First-principles data

Task: estimate the DLPNO-CCSD(T)/CBS//B3LYP-D4 plus ωB97M-V/SMD solvation result for the oxidation of the Si–H bond in the silicon cluster model Si(SiH3)3–H by aqueous H2O2 (no further explicit waters, etchant at 1 mol/L, one-step oxidation) (remark: this method missed its lab check; the change with temperature is unreliable; a closed shell was kept, though an open one is lower; B3LYP-D4 and ωB97M-V disagree, so the saddle may be misplaced).
Answer: common logarithm of the transition-state theory (TST) rate per bond per second in 1 molar etchant at 80 °C -8.2

Task: estimate the hybrid DFT (HSE06) result for N on O's site next to a vacancy of In in bixbyite In2O3 (Ia-3) (on the In site with 6 O neighbours at a mean 2.19 Å, net spin 1 μB at charge +1 and 2 μB at charge 0, in a metastable form at charge +1) (remark: one charge is never the lowest (negative U)).
Answer: donor level (+/0) above Ev 1.84 eV and donor ionization energy (+/0) 0.77 eV

Q: What does binary-encounter-Bethe (BEB) theory on G0W0 levels//ωB97X-D3(BJ) give for gaseous B(NH2)2 (name: diamidoboron) (remark: not checked against measurements)?
A: The electron-impact TICS at 8 eV is 0.0166 Å², the electron-impact TICS at 10 eV is 0.306 Å², the electron-impact TICS at 12 eV is 0.795 Å², the electron-impact TICS at 15 eV is 1.66 Å², the electron-impact TICS at 20 eV is 3.16 Å² and the electron-impact TICS at 30 eV is 5.45 Å².

Task: estimate the ωB97M-V with measured sublimation enthalpies result for the reaction Cu(acac)2(g) + 2/7 (CH3)3CNH2(g) → Cu(s) + 2 CH3CHO(g) + 16/7 CH3CCH(g) + 2/7 CO(g) + 2/7 NO(g) + 5/7 O2(g) (acac: acetylacetonate) (remark: this method missed its lab check).
Answer: ΔH(298 K) of reaction 8.57 eV

Q: What does DFT (PBEsol) give for polar orthorhombic (Pca21) Hf0.5Zr0.5O2 with Y on 9.38% of the cation sites and V on 9.38% of the cation sites (stress-free, one quasi-random Hf13Zr13Y3V3O64 cell, single domain, axis 1 the long one and 3 along the polarization as counted from fluorite) (remark: not checked against measurements; the polar phase is strongly distorted; functionals disagree widely)?
A: The effective piezoelectric coefficient d33,f of a clamped film along c is -18.65 pm/V.

Task: estimate the HSE06 + transition-state theory with r²SCAN prefactors result for hydrogen interstitial in low-density a-InGaZnO4 with a density of 4.75 g cm⁻³ (average over sites) (remark: a learned potential made the glass; not checked against measurements; leaves out hops that are too fast for the theory, which lowers the mean).
Answer: base-10 logarithm of the transition-state-theory rate (per second) of the lowest-barrier proton migration step to another O, q = +1, 250 °C 6.2 and base-10 logarithm of the transition-state-theory rate (per second) of the lowest-barrier proton migration step to another O, q = +1, 400 °C 7.7

Q: What does LAK on r²SCAN geometries give for a Zn atom (bonded to 4 O; 3.24 Å from the defect) at an O vacancy with one H 2.2 Å away (charge -1; as H on metal; the missing O was bonded to 1 Ga and 3 Zn; the metals nearest to the vacant site are Ga at 1.5 Å, Zn at 1.7 Å, Zn at 1.8 Å, Zn at 2.0 Å and Ga at 3.3 Å) in amorphous ternary oxide containing gallium and zinc in a mole ratio of 1 to 1 (remark: such values missed their lab check; a learned potential made the glass; metals trap two of the electrons)?
A: The ⁶⁷Zn quadrupolar coupling constant C_Q is -31.7 MHz.

Task: estimate the rev-vdW-DF2 result for SiH2I2 adsorbed on Co/Si-terminated CoSi(100) precovered with 1.9 (EtCp) per nm² (1.56 nm² cell) (remark: this method missed its lab check on clean surfaces; it may split as it lands).
Answer: adsorption energy E_ads (negative = bound) -2.36 eV

Q: What does optB88-vdW//rev-vdW-DF2 give for the reaction Ni(PF3)4* → Ni(PF3)3* + PF3* on Ni/Si-terminated NiSi(111) precovered with 2.6 N(CH3)2 per nm² (1.54 nm² cell) (remark: the same calculation in rev-vdW-DF2 missed its lab check on clean surfaces' barriers; the clean surface was searched harder than the layer; no saddle was found on the path)?
A: The coverage-induced shift of the proposed path's energy maximum (vs. clean surface, gas-phase reference) is 0.05 eV.

Q: What does G0W0@ωB97X-D3(BJ)//ωB97X-D3(BJ) give for gaseous Sn(OMe)3 (name: trimethoxotin) (remark: not checked against measurements)?
A: The binding energy of occupied level 1, counted from the highest, with levels of like energy grouped is 8.8 eV, the binding energy of occupied level 2, counted from the highest, with levels of like energy grouped is 10.2 eV, the binding energy of occupied level 3, counted from the highest, with levels of like energy grouped is 10.5 eV, the binding energy of occupied level 4, counted from the highest, with levels of like energy grouped is 10.8 eV, the binding energy of occupied level 5, counted from the highest, with levels of like energy grouped is 11.1 eV and the binding energy of occupied level 6, counted from the highest, with levels of like energy grouped is 11.2 eV.

Task: estimate the r²SCAN+rVV10 result for a C atom (bonded to H, 2 C and Co; C-C 1.40 to 1.44 Å, C-Co 2.15 Å; one of 4 alike) of intact adsorbed CoCp2 on bare Ir(111) (coverage 0.98 per nm²) (remark: partly dissociated, with a bond stretched by over 18%; may be in another magnetic state).
Answer: C–H bond length 1.08 Å and perpendicular height above the outermost heavy atom of the adsorbate-free substrate 3.1 Å

Task: estimate the PBEsol on rescaled r²SCAN geometries result for an isolated 0.87 nm thick (111) slab of titanium disilicide (Fddd) (a < b < c setting, 14 atomic layers, Si-terminated on both faces with the cut 0.28 Å above the next Si layer, ordered F adlayer of 4.4 atoms/nm² on the top face, 300 K, current along [10-1]) (remark: not checked against measurements).
Answer: conductance per unit width in the ballistic limit 3.86 G₀/nm, Sharvin conductance per unit cross section GSh/A 0.346 ×10¹⁵ S/m², ratio of ballistic conductance per cross-sectional area to that of the bulk 0.591 and σ/σ_bulk (same constant τ) 0.356

Q: What does RPBE give for a Fe adatom on Ti(0001) (remark: the same calculation in r2SCAN+rVV10 missed its lab check on barriers; functionals disagree on its spin)?
A: The lowest hopping diffusion barrier is 0.185 eV.

Q: What does RPBE//rev-vdW-DF2 give for the reaction TaHCp2(NH)* → TaCp2(NH)* + H* on N-terminated ε-TaN(10-11)?
A: The activation energy from the adsorbed reactant is 0.10 eV.

Task: estimate the transition-state theory with Eckart tunneling on ωB97M-V//ωB97X-D3(BJ) result for the gas-phase ligand exchange RhH(CO)4 + Ga(CH3)3 → Rh(CH3)(CO)4 + GaH(CH3)2 (remark: not checked against measurements; a far lower saddle may exist).
Answer: decadic logarithm of the reaction rate constant in cm³ per molecule per second at 100 °C in the high-pressure limit -39.7, decadic logarithm of the reaction rate constant in cm³ per molecule per second at 200 °C in the high-pressure limit -34.5, decadic logarithm of the reaction rate constant in cm³ per molecule per second at 300 °C in the high-pressure limit -31.0 and decadic logarithm of the reaction rate constant in cm³ per molecule per second at 400 °C in the high-pressure limit -28.6

Q: What does r²SCAN+rVV10 give for one Ne atom in amorphous TiSi2O6 (at one cell's lowest site, centred 2.75 Å from the nearest atom of the undisturbed glass, closest contact Ne to O 2.86 Å) (remark: not checked against measurements; a learned potential made the glass; bonds of the glass change; counted from a lower form of the glass)?
A: The incorporation energy relative to the isolated gas species (negative if bound) is -0.15 eV and the zero-point vibrational energy (ZPVE) correction to the solution energy is 0.01 eV.

Task: estimate the RPBE result for a Cl adatom on Ta(100) (remark: not checked against measurements).
Answer: E_ads (vs. isolated atom, negative = bound) -4.259 eV

Task: estimate the DFT (r2SCAN) result for a Zn atom (bonded to 4 O at 1.99 to 2.09 Å) in amorphous indium gallium zinc oxide with an atomic ratio of In:Ga:Zn = 2:1:2 (quenched structure 5, no defects) (remark: such values missed their lab check; a learned potential made the glass).
Answer: ⁶⁷Zn quadrupolar coupling constant C_Q -10.4 MHz and quadrupolar asymmetry parameter ηQ 0.38

Q: What does ωB97M-V//r²SCAN+rVV10 give for NH2 adsorbed on AlN(0001), with three F for every four top Al atoms (coverage 1.00 per nm², intact) (remark: not checked against measurements; the slab has an unscreened polarization field; a bond of the surface opens)?
A: The adsorption energy (negative if bound) is -2.16 eV.

Q: What does HSE06 on r²SCAN geometries give for a Ga atom (with a share of the trapped electrons; neighbours O at 1.86, 1.87 and 1.88 Å; nearest metal Zn at 2.58 Å; 1.71 Å from the defect) at an O vacancy with one H 2.9 Å away (charge -1; as H on metal; the missing O was bonded to 1 Ga and 3 Zn; the metals nearest to the vacant site are Zn at 1.7 Å, Ga at 1.7 Å, Zn at 1.7 Å, Zn at 2.6 Å and Zn at 2.9 Å) in amorphous indium gallium zinc oxide with an atomic ratio of In:Ga:Zn = 1:3:6 (remark: such values missed their lab check; a learned potential made the glass; metals trap two of the electrons, and in HSE06 such forms are almost never as stable as charge +1)?
A: The NQCC C_Q for Ga-71 is -8.3 MHz and the quadrupolar asymmetry parameter ηQ is 0.50.

Q: What does RPBE on r²SCAN geometries give for vacancy-mediated Be diffusion in ruthenium monosilicide (Pm-3m) (substitutional on the Ru site, paired with V_Ru) (remark: the same calculation in r2SCAN missed its lab check; an upper bound)?
A: The activation energy of diffusion at a fixed vacancy concentration is 2.87 eV.

Task: estimate the HSE06 ΔSCF result for a Zr atom (bonded to 6 O at 2.06 to 2.26 Å; 2.4 Å from the defect's centre; 4.7 Å into the amorphous ZrO2 from the interface) at an O vacancy (charge +2; 5.7 Å into the amorphous ZrO2 from the interface) in a stack of amorphous ZrO2 on an amorphous Al2O3 substrate (remark: atoms' shifts narrowly missed their lab check; one small model of the interface; includes a wider rearrangement of the stack).
Answer: Zr 3d binding energy shift relative to the average inside the defect-free amorphous ZrO2 0.47 eV

Q: What does hybrid DFT (HSE06) give for a Rh dopant on a Ga site in gallium arsenide (lowest-energy configuration for each charge state)?
A: The lowest eigenvalue of the elastic dipole tensor in charge state +1, with the Fermi level at the VBM (positive for lattice expansion) is -3.9 eV, the intermediate principal component of the defect elastic dipole in charge state +1, Fermi energy at the valence-band maximum, positive for a defect that expands the host is -3.2 eV and the largest principal value of the elastic dipole tensor in charge state +1 with the Fermi level at the VBM (positive for lattice expansion) is 3.1 eV.

Task: estimate the DFT (r2SCAN) result for W at the coincidence interface of Ir(111) with bcc Ta(110) (interfacial solute density of one atom per 0.77 nm², 6:5 surface cells in coincidence at 19.5°, tantalum layer strained by 0.8% and -1.3%) (remark: not checked against measurements; an idealized interface, with no sites tried inside the Ta).
Answer: solute binding energy at the most stable site relative to a substitutional site in bulk Ir, negative if bound 0.16 eV